Formula, Symmetry, Case, Functional, Remark, Result
amorphous In-Ga-Zn oxide (In:Ga:Zn = 3:1:2), -, "In atom (with a share of the trapped electrons; neighbours O at 2.00, 2.25 and 2.39 Å; nearest metal In at 2.85 Å; 1.54 Å from the defect) at an O vacancy (charge 0; the missing O was bonded to 2 In, 1 Ga and 1 Zn; nearest metals In at 1.5 Å, In at 1.7 Å, Ga at 2.3 Å, Zn at 2.9 Å and Ga at 3.4 Å)", r²SCAN ΔSCF, not checked against measurements; a learned potential made the glass; includes a lasting rearrangement of the glass, core-level In 3d binding-energy shift (relative to its element's mean in the defect-free film) -0.22 eV
monoclinic Al7GaN8, #8, "chromium replacing aluminum, ordered alloy, Wyckoff 4b, NN: 4 N, d_avg = 1.89 Å, growth limit of lowest defect formation energy, Δμ(Cr) = -0.46 eV, Δμ(Al) = -1.97 eV vs. elements", r²SCAN with HSE06 band edges, an unsure finite-size correction; not checked against measurements, formation energy with Fermi level at valence band top (charge +3) -1.79 eV
orthorhombic (Pca2_1) Hf0.5Zr0.5O2(001) ferroelectric capacitor with Mo(110) electrodes at zero bias, -, "8 cation planes thick, ordered alloy, bcc Mo strained to fit the film, abrupt single-domain model, polarization counted from cubic fluorite, with 1/2 F added for each outermost cation at its top interface, polarized toward the top interface, planes counted from the interface that the polarization points away from", r²SCAN+rVV10, not checked against measurements, mean cation Bader charge in cation plane 1 2.45 e; mean cation Bader charge in cation plane 2 2.67 e; mean cation Bader charge in cation plane 3 2.67 e; mean cation Bader charge in cation plane 4 2.67 e; mean cation Bader charge in cation plane 5 2.67 e; mean cation Bader charge in cation plane 6 2.67 e
[In(H2O)6]3+ + C5H10NO2S- = [In(C5H10NO2S)(H2O)4]2+ + 2 H2O (aqueous), -, "ligand, in any protonation state: L-methioninate", r²SCAN-D4/SMD//B3LYP-D4 with 12 explicit outer waters, the same calculation in ωB97M-V/SMD missed its lab check; the method's mean absolute error on like measurements is 1.9 log units, log10 of the binding constant at 25 °C 7.8
Ti(NH)Cl3* → TiNCl3* + H* on N/Ti-terminated TiN(100), -, -, RPBE//rev-vdW-DF2, this method puts whole depositions too far uphill, reaction energy (each species adsorbed separately) 0.95 eV
diamond cubic Si, -, "titanium hopping between interstitial positions, path: the lowest for long-range travel, charge +1", DFT-PBEsol, the same calculation in r2SCAN missed its lab check, migration volume (positive if pressure raises the barrier) 9.1 Å³; slope of the migration barrier with tensile biaxial strain in the (001) plane (minimum over orientations) -72 meV/%; slope of the migration barrier with tensile biaxial strain in the (001) plane (maximum over orientations) -60 meV/%; slope of the migration barrier with tensile strain under uniaxial stress along [110] (minimum over orientations) -70 meV/%; slope of the migration barrier with tensile strain under uniaxial stress along [110] (maximum over orientations) 3 meV/%
"aqueous conversion of [Sc(HO2)(H2O)5]²⁺ (distorted pentagonal bipyramidal, singlet, ligand bound by 1 O and 1 OH, protonated at coordinated O) to [Sc(HO2)(H2O)7]²⁺ (dodecahedral, singlet, ligand bound by 1 O, protonated at O)", -, "balanced by liquid water; ligand, in any protonation state: peroxide", PBE0-D3(BJ)/SMD//B3LYP-D4 with no outer waters, not checked against measurements, standard Gibbs energy change at 25 °C 51.3 kJ/mol
isolated W adatom at the B-type step (triangular microfacet) on Rh(111), -, -, DFT-PBEsol, "the same calculation in r2SCAN+rVV10 missed its lab check on metal adatoms; one such structure, met by chance", "adsorption energy from the free atom, once it has entered or rearranged the surface -9.003 eV"
gaseous InMe(hfac)⁻, -, "singlet, anion of: (hexafluoroacetylacetonato)(methyl)indium", r²SCAN-D4//ωB97X-D3(BJ), -, electronic energy of the triplet relative to the singlet 0.35 eV
elementary step SiH3SiHSiH3* + * → SiH3SiH* + SiH3* on Si-terminated TaSi2(10-12), -, -, RPBE//rev-vdW-DF2, an adsorbate has partly split; the saddle has no imaginary mode on a rigid slab; the saddle is mainly another motion than the bond's breaking; further bonds break past the saddle, activation barrier from the adsorbed reactant 0.23 eV
"disordered RuO2 layer on Ru(0001), with 3.8 OH per nm² (a model of ruthenium's native oxide)", -, "reaction [C2H3O2]* + MoCl5 → Cl* + [C2H3O2]MoCl4* at a full inhibitor layer of acetic acid (bound by AcOH + OH* → C2H3O2* + H2O; 3.8 per nm²), less one molecule per cell,, 1.57 nm² cell", optB88-vdW//r²SCAN+rVV10, not checked against measurements; its electronic state is in doubt; one patch of a glass that a learned potential made; other bonds change too; the reference layer relaxed to a lower form, reaction energy (from the separated reactants to the adsorbed products) -2.22 eV
the gas-phase ion-pair formation e⁻ + Nb(NtBu)(NEt2) → Nb(NtBu)⁻ + NEt2⁺ (rearranged) + e⁻, -, -, r²SCAN-D4//ωB97X-D3(BJ), not checked against measurements; a ground state's spin is unsure, thermochemical threshold energy at 0 K 7.73 eV
dissociation of adsorbed MoO(OH)Cl2 into adsorbed MoO2Cl2 and H on Mo(321), -, -, harmonic transition-state theory on rev-vdW-DF2, this method missed its lab check on barriers, "log10 of the forward rate constant in s⁻¹ (200 °C) 6.3; log10 of the forward rate constant in s⁻¹ (300 °C) 7.4; log10 of the forward rate constant in s⁻¹ (400 °C) 8.2; log10 of the backward rate constant in s⁻¹ (300 °C, per site at unit coverages) -0.5"
gaseous Re(OH)2⁺, -, "triplet, cation of: dihydroxorhenium", r²SCAN-D4//ωB97X-D3(BJ), "the singlet is spin-contaminated, so the true gap is probably about twice this; a ground state's spin is unsure", electronic energy of the singlet relative to the triplet 0.16 eV
"aqueous-phase Si–O hydrolysis of SiF3-OGe(OH)3, a cluster mimicking the oxide on SiGe, with H3O⁺ as the acid", -, "3 added explicit waters, c(etchant) = 1 mol/L, along the associative path", ωB97M-V/C-PCM//B3LYP-D4, "this method missed its lab check; probably too high, as the hydronium must stay beside the bond", "Gibbs energy barrier at 25 °C (largest rise from the reactants or any minimum reached first) 80.0 kJ/mol; log10 of the Eyring rate per bond in s⁻¹ (25 °C, 1 mol/L of etchant) -1.2"
a-InGaZnO4 model prepared by cooling at 270 K/ps, -, "O atom (bonded to 3 In; 3.57 Å from the defect) at interstitial H (charge +1; as a hydroxyl; nearest metals Zn at 2.6 Å, Ga at 2.7 Å, In at 2.7 Å, Zn at 2.7 Å and Zn at 2.8 Å)", LAK on r²SCAN geometries, such values missed their lab check; a learned potential made the glass, quadrupole coupling C_Q of ¹⁷O 3.80 MHz
t-phase HfO2 (space group P42/nmc) with 12.5 cation% Ti, -, "polar-phase (111) in-plane lattice, ε∥ = 0%, this phase in its lowest-energy epitaxial orientation, single quasirandom Hf28Ti4O64 supercell", HSE06 on r²SCAN+rVV10 geometries, "not checked against measurements; the tetragonal cell is distorted, and is tetragonal only on average", calculated band gap (counting any defect levels) 4.98 eV
"AlH3–N(CH3)3 bond cleavage in adsorbed AlH3(N(CH3)3), leaving AlH3* and N(CH3)3*, on the Al/Ir-terminated (110) surface of IrAl", -, -, harmonic transition-state theory on optB88-vdW//rev-vdW-DF2, the same calculation in rev-vdW-DF2 missed its lab check on barriers; a bond is so stretched that an adsorbate may be little more than its pieces; it probably has a faster way to split, "log10 of the backward rate constant in s⁻¹ (300 °C, per site at unit coverages) 7.9"
otherwise H-passivated Ge(001)-2×1 surface, -, "reaction Si3H8(g) → Si2H5* + SiH3* (dissociative adsorption) at the two atoms of one dimer (bare Ge and bare Ge), lateral cell area of 2.56 nm²", HSE06-D3(BJ)//r²SCAN+rVV10 with a ωB97M-V cluster correction, not checked against measurements, adsorption energy before reaction (negative if bound) -0.66 eV
RuAl, Pm-3m, "randomly placed interstitial O atoms, 2.8 per 100 lattice sites", DFT-PBEsol, -, density 7.98 g/cm³; volume change from the perfect crystal with as many sites (uncertain by 0.5 points or more) 1.8 %
reaction TaCp(CO)4* → Ta(cyclo[CCHCHCHCH])(CO)4* + H* on Al-terminated Al3Ta(110), -, -, rev-vdW-DF2, -, C-H distance in the transition state (breaking bond) 1.40 Å; magnitude of the transition state's imaginary frequency (rigid slab) 1145 cm-1; net Bader charge on the adsorbate in the transition state -1.68 e; zero-point correction to the forward barrier -0.19 eV
the reaction CHCHCHCC* → CHCHCH* + C2* on Ni-terminated δ-Ni2Si(100) (axes b < a < c), -, -, rev-vdW-DF2, -, C-C distance in the transition state (breaking bond) 2.08 Å; magnitude of the transition state's imaginary frequency (rigid slab) 327 cm-1; net Bader charge on the adsorbate in the transition state -1.93 e; zero-point correction to the forward barrier -0.11 eV
amorphous In2O3, -, "In atom (bonded to 5 O; 2.58 Å from the defect) at interstitial H (charge -1; as H on metal; nearest metals In at 1.9 Å, In at 1.9 Å, In at 2.6 Å, In at 2.6 Å and In at 3.8 Å)", DFT-r2SCAN, "such values missed their lab check, which had only other elements; a learned potential made the glass; usually not the lowest form at this charge", quadrupole coupling C_Q of ¹¹⁵In 194 MHz; field-gradient asymmetry η 0.10
"P42/nmc tetragonal ZrO2, Lu on 12.5% of cation sites, compensating O vacancies on 3.12% of O sites", -, "stress-free, Zr28Lu4O62 SQS supercell, one configuration", DFT-PBEsol, the same calculation in r2SCAN+rVV10 missed its lab check, energy relative to the polar Pca21 phase -30.9 meV per formula unit